Li2CaAg2As2 (R-3m) / r2SCAN+SOC / DOS within ~0.2 eV of EF 0.074 states/eV per atom